Calculated properties

## strontium hexafluoroplumbate (Fm-3m)
r2SCAN+SOC results
heat of formation: -2.87 eV atom⁻¹

## tungsten aluminum oxide (WAlO4) (C2/m)
TM results
heat of formation: -2.53 eV atom⁻¹

## Ta-Sn compound Ta2Sn (P6_3/mmc)
DFT-LDA results
heat of formation: 0.12 eV atom⁻¹

## ordered TaW0.5Mo0.5 (F-43m)
hybrid DFT (HSE06) results
heat of formation: -0.08 eV atom⁻¹

## CsRbLi2Zn2S4 (C2)
DFT (PBEsol) results
heat of formation: -1.13 eV atom⁻¹

## Sc-Rh-Pt compound Sc3Rh2Pt (P4/mmm)
hybrid DFT (HSE06) results
remark: doubtful: it includes the strain energy of another functional's geometry
heat of formation: -1.29 eV atom⁻¹

## Ti-Zn-Sn compound Ti2ZnSn (P4/mmm)
PET-MAD-S 1.6 (machine-learned potential) results
heat of formation: -0.34 eV atom⁻¹

## Al2GaSb3 (R3)
hybrid DFT (HSE06) results
heat of formation: -0.27 eV atom⁻¹

## double perovskite Sr2AlTaO6 (Fm-3m)
DFT-LDA results
heat of formation: -3.64 eV atom⁻¹

## Ba2Ru4Ge2AsP (Amm2)
hybrid DFT (HSE06) results
heat of formation: -0.78 eV atom⁻¹

## indium gallium aluminum arsenide (InGa2Al2As5) (I-4m2)
vdW-DF-C09 results
remark: doubtful: it includes the strain energy of another functional's geometry
heat of formation: -0.34 eV atom⁻¹

## Ir-Ru compound IrRu (R-3m)
DFT (PBEsol) results
heat of formation: -0.01 eV atom⁻¹

## GaAlSSe2 (Cc)
PET-OMat-S (machine-learned potential) results
heat of formation: -0.76 eV atom⁻¹

## vanadium tungsten silicide (V2WSi6) (C222)
PET-OMat-S (machine-learned potential) results
heat of formation: -0.43 eV atom⁻¹

## Cd-Nb-Pt compound CdNbPt2 (P4/mmm)
DFT (r2SCAN) results
heat of formation: -0.61 eV atom⁻¹

## Pt2Te2SeS (Pm)
MS1 results
heat of formation: -0.37 eV atom⁻¹

## copper indium gallium selenide (Cu2InGaSe4) (I-42m)
SevenNet-l3i5 (machine-learned potential) results
heat of formation: -0.46 eV atom⁻¹

## zirconium cobalt phosphide (ZrCo2P2) (P-3m1)
MACE-MPA-0 (machine-learned potential) results
heat of formation: -0.92 eV atom⁻¹

## silver antimonide (AgSb) (Amm2)
r2SCAN+SOC results
remark: doubtful: it includes the strain energy of another functional's geometry
heat of formation: 0.23 eV atom⁻¹

## CuCd2InS4 (I-42m)
SCAN results
remark: doubtful: it includes the strain energy of another functional's geometry
heat of formation: -0.71 eV atom⁻¹

## ZnGaAlSeTe3 (P1)
hybrid DFT (HSE06) results
heat of formation: -0.62 eV atom⁻¹

## Cs2MgBr4 (I4/mmm)
DFT (PBEsol) results
heat of formation: -1.83 eV atom⁻¹

## BaBTe3 (P1)
DFT (r2SCAN) results
heat of formation: -0.66 eV atom⁻¹

## K2TeSOF4 (Cm)
r2SCAN+D4 results
remark: doubtful: it includes the strain energy of another functional's geometry
heat of formation: -2.02 eV atom⁻¹